Q: What does r2SCAN shifted to the HSE06 gap give for CsRa₂BiO₅ (space group Immm)?
A: The a-axis refractive index at 589 nm is 2.08, the refractive index for 589 nm light polarised parallel to the b-axis is 2.09 and the n (E ∥ c, λ = 589 nm) is 2.16.